RuOF$_{2}$ in Pca2$_{1}$ was studied in r2SCAN+rVV10 (remark: elastically unstable), where its second-order elastic constant C$_{44}$ equals -5.2 GPa, its second-order elastic constant C$_{55}$ equals 107 GPa and its second-order elastic constant C$_{66}$ equals 7.4 GPa. Within r2SCAN+rVV10, C$_{32}$H$_{28}$Co$_{3}$N$_{6}$O$_{10}$ in P-1 is found to have a second-order elastic constant C$_{44}$ of 5.1 GPa, a second-order elastic constant C$_{55}$ of 12.9 GPa, a second-order elastic constant C$_{66}$ of 7.0 GPa, a second-order elastic constant C$_{14}$ of -0.1 GPa, a second-order elastic constant C$_{15}$ of -5.7 GPa and a second-order elastic constant C$_{16}$ of 1.1 GPa. Sn$_{4}$SI$_{6}$ in C2/m was studied in r2SCAN+rVV10, where its second-order elastic constant C$_{44}$ equals 8.0 GPa, its second-order elastic constant C$_{55}$ equals 13.4 GPa, its second-order elastic constant C$_{66}$ equals 14.5 GPa, its second-order elastic constant C$_{15}$ equals 0.4 GPa, its second-order elastic constant C$_{25}$ equals 1.1 GPa and its second-order elastic constant C$_{35}$ equals 1.6 GPa. LaMg$_{5}$Ge$_{2}$ in Immm was studied in r²SCAN, where its second-order elastic constant C$_{44}$ equals 36.7 GPa, its second-order elastic constant C$_{55}$ equals 55.3 GPa and its second-order elastic constant C$_{66}$ equals 19.4 GPa. Within r²SCAN, Nb2CrRh in P4/mmm is found to have a second-order elastic constant C$_{11}$ of 321 GPa, a second-order elastic constant C$_{12}$ of 173 GPa, a second-order elastic constant C$_{13}$ of 176 GPa, a second-order elastic constant C$_{33}$ of 335 GPa, a second-order elastic constant C$_{44}$ of 55.7 GPa and a second-order elastic constant C$_{66}$ of 53.6 GPa. Within r²SCAN, perovskite NdRhO$_{3}$ is found to have a second-order elastic constant C$_{11}$ of 296 GPa, a second-order elastic constant C$_{12}$ of 143 GPa, a second-order elastic constant C$_{13}$ of 193 GPa, a second-order elastic constant C$_{22}$ of 344 GPa, a second-order elastic constant C$_{23}$ of 132 GPa and a second-order elastic constant C$_{33}$ of 245 GPa. MnV$_{2}$O$_{6}$ in C2/c was studied in r2SCAN+U, where its second-order elastic constant C$_{46}$ equals -3.3 GPa. Within r2SCAN+U, Fe$_{7}$(AsO$_{4}$)$_{6}$ in P-1 is found to have a second-order elastic constant C$_{44}$ of 43.0 GPa, a second-order elastic constant C$_{55}$ of 45.3 GPa, a second-order elastic constant C$_{66}$ of 43.8 GPa, a second-order elastic constant C$_{14}$ of -8.0 GPa, a second-order elastic constant C$_{15}$ of -12.2 GPa and a second-order elastic constant C$_{16}$ of -2.0 GPa. Sc8CoPt2 in C2/m was studied in r²SCAN, where its second-order elastic constant C$_{46}$ equals 8.2 GPa. Na$_{2}$C$_{2}$O$_{4}$N$_{8}$·3H$_{2}$O in C2 was studied in r²SCAN, where its second-order elastic constant C$_{44}$ equals 4.3 GPa, its second-order elastic constant C$_{55}$ equals 8.9 GPa, its second-order elastic constant C$_{66}$ equals 16.4 GPa, its second-order elastic constant C$_{15}$ equals -8.9 GPa, its second-order elastic constant C$_{25}$ equals -3.7 GPa and its second-order elastic constant C$_{35}$ equals 0.1 GPa. CaAg2Sn in Pmmn was studied in r²SCAN, where its second-order elastic constant C$_{11}$ equals 117 GPa, its second-order elastic constant C$_{12}$ equals 38.3 GPa, its second-order elastic constant C$_{13}$ equals 38.7 GPa, its second-order elastic constant C$_{22}$ equals 66.5 GPa, its second-order elastic constant C$_{23}$ equals 33.2 GPa and its second-order elastic constant C$_{33}$ equals 30.4 GPa. SrP$_{4}$ in P2$_{1}$/c was studied in r2SCAN+rVV10, where its second-order elastic constant C$_{46}$ equals 1.5 GPa.